Nb5Sb4 [I4/m], (001) surface, 5.4 Å film by DFT-PBEsol → work function 4.47 eV
(110)-oriented V2W3 surface [C2/m], 8.2-Å-thick slab by optB88-vdW → work function 4.15 eV
(110)-oriented Mg2AuCd surface [Fm-3m], 9.4-Å-thick slab by DFT-PBEsol → work function 4.12 eV
HfTeS2, chlorine dopant on a tellurium site in a sheet, 25% Cl-doped by DFT-PBEsol (remark: doubtful) → work function 5.14 eV
(11-20)-oriented HfZrCN surface [R3m], 8.1-Å-thick slab by DFT-PBEsol → work function 3.22 eV
(11-20)-oriented ZrRuN2 surface [R-3m], 8.3-Å-thick slab by DFT-PBEsol → work function 3.82 eV
PbSiCTe, neutral antisite tellurium on the lead sublattice in a sheet, 36-atom supercell by PW91 (remark: doubtful) → work function 3.08 eV
rock-salt HfC [Fm-3m], (001) surface, 6.9 Å film by DFT (LDA) → work function 4.20 eV [expt.: HfC (Fm-3m): work function = 3.3 eV (approximate value)]
(10-10)-oriented Hf2CN surface [P-3m1], 5.5-Å-thick slab by r2SCAN+SOC → work function 3.55 eV
Pd, (001) film, about 10 Å thick, with Au for the outermost Pd by DFT-PBEsol → work function 5.37 eV
(001)-oriented ZnSb2 surface [Pa-3], 9.8-Å-thick slab by r2SCAN+D4 → work function 4.17 eV
(001)-oriented HfTi4N5 surface [Immm], 15.1-Å-thick slab by DFT-PBEsol → work function 3.12 eV